Calculated properties

monoclinic hafnium dioxide, W interstitial, charge 0, atom: O with 3 Hf at 2.13 to 2.17 Å and 1 W at 2.17 Å, 2.2 Å from the defect / PBEsol ΔSCF on r2SCAN geometries (remark: such values missed their lab check; the ground state's spin is unsure) / oxygen 1s core-electron binding energy minus its value at the same site in the defect-free lattice 0.57 eV / ΔEB(O 1s) relative to the perfect-crystal O site average 0.33 eV
amorphous In-Ga oxide (In:Ga = 1:2), O atom (neighbours Ga at 1.86 Å (which has 4 O), In at 2.09 Å (5 O), Ga at 2.12 Å (5 O), In at 2.26 Å (6 O)), defect-free, quenched sample 4 / LAK ΔSCF on r2SCAN geometries (remark: not checked against measurements; a learned potential made the glass) / O 1s core-level binding energy shift relative to the O average in the defect-free film -0.18 eV
gaseous acetic acid (AcOH), O atom (bonded to H and C), isolated molecule / all-electron r2SCAN ΔSCF on r2SCAN+rVV10 geometries / O 1s chemical shift referenced to the oxygen atom bonded to 2 H in the free H₂O molecule 0.26 eV
monoclinic HfO2(010) between Mo(110) electrodes with 5.6 more O per nm², O atom (bonded to 1 Hf at 2.10 Å and 3 Mo at 2.11 to 2.29 Å; 2.2 Å from the defect's centre; 1.5 Å into the monoclinic HfO2(010) from the electrode's outer plane) at an O vacancy (1.7 Å into the monoclinic HfO2(010) from the electrode's outer plane) in a stack / r2SCAN ΔSCF (remark: atoms' shifts narrowly missed their lab check; one small model of the interface) / EB(O 1s, with defect) − EB(O 1s, same atom without defect) 0.20 eV
A-lanthanum(III) oxide, O-site vacancy paired with Si replacing La, charge +1, on the O site with 4 La at 2.37 to 2.45 Å, atom: O with 1 Si at 1.74 Å and 3 La at 2.39 to 2.41 Å, 1.7 Å from the defect / HSE06 ΔSCF on r2SCAN geometries (remark: such values missed their lab check) / oxygen 1s core-electron binding energy minus its value at the same site in the defect-free lattice 1.04 eV / ΔEB(O 1s) relative to the perfect-crystal O site average 1.17 eV
amorphous In-Zn mixed oxide with a molar In-to-Zn ratio of 5:1, O atom (of a hydroxyl; neighbours Zn at 1.91 Å (which has 3 O), Zn at 1.96 Å (4 O); H at 1.000 Å; 1.0 Å from the defect) at interstitial H (charge -1; as a hydroxyl; nearest metals Zn at 2.4 Å, Zn at 2.4 Å, Zn at 2.5 Å, In at 2.5 Å and In at 3.1 Å) / LAK ΔSCF on r2SCAN geometries (remark: a learned potential made the glass; metals trap two of the electrons, and in HSE06 such forms are almost never as stable as charge +1; includes a lasting rearrangement of the glass; without the cell's charged background, about 0.2 eV higher per unit of positive charge) / O 1s core-level binding energy shift relative to the O average in the defect-free film 0.76 eV
amorphous Al₂O₃ capped with amorphous ZrO₂, O atom (bonded to 3 Zr at 2.12 to 2.25 Å; 2.8 Å from the defect's centre; 4.2 Å into the amorphous ZrO2 from the interface) at an O vacancy (charge 0; 5.5 Å into the amorphous ZrO2 from the interface) in a stack / PBEsol ΔSCF on HSE06 geometries (remark: atoms' shifts narrowly missed their lab check; one small model of the interface) / O 1s CLS vs. mean BE inside defect-free a-ZrO₂ -0.27 eV / O 1s initial-state shift with respect to the average binding energy in the interior of the amorphous ZrO₂ without the defect -0.11 eV / final-state term in ΔEB(O 1s), taking the interior mean of the defect-free amorphous ZrO₂ as zero -0.16 eV
a-InGaZnO (In:Ga:Zn = 2:1:2), O atom (of a hydroxyl; neighbours Zn at 1.99 Å (which has 4 O), Ga at 2.05 Å (6 O), Zn at 2.08 Å (5 O); H at 0.969 Å; 0.97 Å from the defect) at interstitial H (charge +1; as a hydroxyl; nearest metals Zn at 2.3 Å, Ga at 2.5 Å, Zn at 2.5 Å, In at 2.7 Å and Ga at 2.9 Å) / r2SCAN ΔSCF (remark: a learned potential made the glass; without the cell's charged background, about 0.2 eV higher per unit of positive charge) / O 1s core-level binding energy shift relative to the O average in the defect-free film 1.37 eV
o-Hf₀.₅Zr₀.₅O₂(100)/a-SiO₂ heterostructure, O atom (bonded to 1 Si at 1.61 Å and 1 Zr at 2.04 Å with an angle of 104°; 4.4 Å from the defect's centre; 0.3 Å into the amorphous SiO2 from the interface) at an O vacancy with 2 Al in place of Zr and Hf beside it (charge -2; 0.8 Å into the orthorhombic Hf0.5Zr0.5O2 from the interface) in a stack / r2SCAN ΔSCF on HSE06 geometries (remark: atoms' shifts narrowly missed their lab check; one small model of the interface; the alloy is an ordered stand-in; includes a wider rearrangement of the stack; atoms move off their sites) / EB(O 1s, with defect) − EB(O 1s, same atom without defect) -1.35 eV
rhombohedral lanthanum aluminum oxide (R-3c), H interstitial paired with Mg replacing Al, charge -2, atom: O with 1 Al at 1.83 Å, 1 Mg at 2.06 Å and 4 La at 2.30 to 3.13 Å, 2.0 Å from the defect / HSE06 ΔSCF on r2SCAN geometries (remark: such values missed their lab check) / EB(O 1s) − EB(O 1s, perfect crystal) -1.09 eV
bare Pd(111), O atom (bonded to Mo, and to Pd of the surface) of intact adsorbed MoO2Cl2, coverage 0.95 per nm² / PBEsol ΔSCF on r2SCAN+rVV10 geometries (remark: not checked against measurements; at best metastable, as a reacted form is lower) / O 1s BE shift (after adding the work function of the surface without adsorbates, reference: O attached to Mo in MoO₂Cl₂ vapor) -3.08 eV
adsorbate-free Cu(111), O atom (bonded to C and Ti, and to Cu of the surface; one of 3 alike) of intact adsorbed Ti(OiPr)4, coverage 0.67 × 10¹⁴ cm⁻² / r2SCAN ΔSCF on r2SCAN+rVV10 geometries (remark: not checked against measurements) / core-level O 1s binding-energy shift (relative to O bonded to C and Ti in gaseous Ti(OiPr)4, after adding the adsorbate-free surface's work function) 0.19 eV / initial-state part of the O 1s shift (relative to O bonded to C and Ti in gaseous Ti(OiPr)4, after adding the adsorbate-free surface's work function) 2.28 eV / final-state (screening) part of the O 1s shift (relative to O bonded to C and Ti in gaseous Ti(OiPr)4, after adding the adsorbate-free surface's work function) -2.09 eV
a-InGaZnO (In:Ga:Zn = 1:4:1), O atom (neighbours Ga at 1.92 Å (which has 6 O), Ga at 2.04 Å (5 O), In at 2.12 Å (6 O), In at 2.28 Å (6 O)), defect-free, melt-quenched sample 8 / r2SCAN ΔSCF (remark: not checked against measurements; a learned potential made the glass) / O 1s core-level binding energy shift relative to the O average in the defect-free film -0.29 eV
amorphous InGaZnO₄ capped with amorphous Al₂O₃, O atom (bonded to 3 In at 2.06 to 2.19 Å and 1 Zn at 2.13 Å; 3.3 Å from the defect's centre; 5.1 Å into the amorphous InGaZnO4 from the interface) at an O vacancy with added N (charge -1; 2.5 Å into the amorphous InGaZnO4 from the interface) in a stack / HSE06 ΔSCF (remark: atoms' shifts narrowly missed their lab check; one small model of the interface; includes a wider rearrangement of the stack) / O 1s CLS vs. mean BE inside defect-free a-InGaZnO₄ -0.16 eV
a-InGaZnO (In:Ga:Zn = 1:1:4), O atom (neighbours Ga at 1.87 Å (which has 4 O), Zn at 1.96 Å (4 O), In at 2.07 Å (4 O); 3.14 Å from the defect) at interstitial H (charge -1; as H on metal; nearest metals Zn at 1.9 Å, In at 1.9 Å, Zn at 2.2 Å, Zn at 2.5 Å and Zn at 3.2 Å) / r2SCAN ΔSCF (remark: not checked against measurements; a learned potential made the glass; usually not the lowest form at this charge; includes a lasting rearrangement of the glass; without the cell's charged background, about 0.2 eV higher per unit of positive charge) / O 1s core-level binding energy shift relative to the O average in the defect-free film -0.10 eV
a-InGaZnO₄ (cooling rate 3 K/ps), O atom (of a hydroxyl; neighbours Ga at 1.90 Å (which has 4 O), Zn at 2.03 Å (4 O), Zn at 2.15 Å (5 O); H at 1.022 Å; 1.02 Å from the defect) at interstitial H (charge -1; as a hydroxyl; nearest metals Ga at 2.3 Å, Zn at 2.4 Å, Zn at 2.5 Å, Zn at 2.6 Å and In at 2.6 Å) / HSE06 ΔSCF on r2SCAN geometries (remark: a learned potential made the glass; it may ionize in a larger cell; metals trap two of the electrons, and in HSE06 such forms are almost never as stable as charge +1; without the cell's charged background, about 0.2 eV higher per unit of positive charge) / O 1s core-level binding energy shift relative to the O average in the defect-free film 0.84 eV
amorphous Ga-Zn mixed oxide with a molar Ga-to-Zn ratio of 5:1, random atom, pristine / r2SCAN ΔSCF (remark: not checked against measurements; a learned potential made the glass) / ΔBE(O 1s) vs. the defect-free film's O mean, avg. of the 6 sites bonded to 3 Ga + 1 Zn 0.15 eV / average Zn 2p binding energy shift of 16 sites with respect to the Zn average in the defect-free film -0.06 eV / lowest Zn 2p core-level shift among 16 sites, relative to the mean Zn 2p binding energy of the defect-free film -0.54 eV / XPS binding-energy shift of Zn 2p from the zinc average in the defect-free film (highest value among 16 sites) 0.34 eV / 1σ spread of the Zn 2p core-level binding-energy shift over 16 sites 0.24 eV / mean Zn 2p binding energy of the 11 sites bound to 4 O minus that of all Zn atoms in the defect-free film -0.06 eV
amorphous In₃GaZn₂O₈ capped with amorphous HfO₂, O atom (bonded to 4 Hf at 2.10 to 2.17 Å; 3.4 Å from the defect's centre; 5.7 Å into the amorphous HfO2 from the interface) at interstitial H (charge +1; 5.6 Å into the amorphous HfO2 from the interface) in a stack / HSE06 ΔSCF (remark: atoms' shifts narrowly missed their lab check; one small model of the interface) / O 1s CLS vs. mean BE inside defect-free a-HfO₂ 0.66 eV
monoclinic-phase (001) HfO₂ on top of a-SiO₂, O atom (bonded to 1 Si at 1.62 Å and 1 Hf at 1.97 Å with an angle of 105°; 3.2 Å from the defect's centre; 0.4 Å into the amorphous SiO2 from the interface) at an O vacancy with 2 Al in place of 2 Hf beside it (charge -2; 1.3 Å into the monoclinic HfO2 from the interface) in a stack / PBEsol ΔSCF on HSE06 geometries (remark: atoms' shifts narrowly missed their lab check; one small model of the interface; includes a wider rearrangement of the stack; includes this model's interface dipole) / O 1s XPS chemical shift from the mean line inside the monoclinic HfO₂ layer of the defect-free stack -1.10 eV / initial-state contribution to the O 1s core-level shift relative to the average line inside defect-free monoclinic HfO₂ -1.73 eV / final-state contribution to the O 1s core-level shift relative to the average line inside defect-free monoclinic HfO₂ 0.63 eV
a-InGaZnO (In:Ga:Zn = 2:1:1), O atom (neighbours Ga at 1.88 Å (which has 4 O), Zn at 1.98 Å (4 O), Zn at 2.15 Å (5 O), In at 2.23 Å (6 O)), defect-free, melt-quenched sample 8 / LAK ΔSCF on r2SCAN geometries (remark: not checked against measurements; a learned potential made the glass) / O 1s core-level binding energy shift relative to the O average in the defect-free film -0.30 eV
amorphous Ga-Zn mixed oxide with a molar Ga-to-Zn ratio of 1:2, O atom (neighbours Zn at 1.88 Å (which has 4 O), Zn at 1.98 Å (2 O), Zn at 2.01 Å (4 O), Zn at 2.12 Å (4 O); 3.12 Å from the defect) at an O vacancy with one H 2.6 Å away (charge -1; as H on metal; the missing O was bonded to 4 Zn; the metals nearest to the vacant site are Zn at 1.5 Å, Zn at 1.6 Å, Zn at 1.8 Å, Zn at 2.1 Å and Zn at 3.5 Å) / HSE06 ΔSCF on r2SCAN geometries (remark: not checked against measurements; a learned potential made the glass; metals trap two of the electrons, and in HSE06 such forms are almost never as stable as charge +1; without the cell's charged background, about 0.2 eV higher per unit of positive charge) / O 1s core-level binding energy shift relative to the O average in the defect-free film 0.12 eV
Si(001)–Si₄O₅N₂ interface, O atom (bonded to 2 Si at 1.62 to 1.67 Å with an angle of 129°; 1.9 Å from the defect's centre; 5.2 Å into the amorphous Si4O5N2 from the other interface) at a Si dangling bond (backed by two N and one O) with added F (charge 0; 4.1 Å into the amorphous Si4O5N2 from the interface) in a stack / HSE06 ΔSCF (remark: atoms' shifts narrowly missed their lab check; one small model of the interface) / O 1s CLS vs. mean BE inside defect-free a-Si₄O₅N₂ 0.56 eV
amorphous In₃GaZn₂O₈ capped with amorphous Al₂O₃, O atom (bonded to 3 Al at 1.76 to 1.90 Å; 3.4 Å from the defect's centre; 3.4 Å into the amorphous Al2O3 from the interface) at an O vacancy (charge 0; 2.1 Å into the amorphous Al2O3 from the interface) in a stack / r2SCAN ΔSCF on HSE06 geometries (remark: atoms' shifts narrowly missed their lab check; one small model of the interface) / EB(O 1s, with defect) − EB(O 1s, same atom without defect) -0.03 eV
beta-gallia (C2/m), H interstitial paired with Ca replacing Ga, charge 0, on the Ga site with 6 O at 1.94 to 2.07 Å, atom: O with 2 Ga at 1.79 to 1.80 Å and 1 Ca at 2.15 Å, 2.2 Å from the defect / PBEsol ΔSCF on r2SCAN geometries (remark: such values missed their lab check) / oxygen 1s core-electron binding energy minus its value at the same site in the defect-free lattice -0.69 eV / ΔEB(O 1s) relative to the perfect-crystal O site average -0.58 eV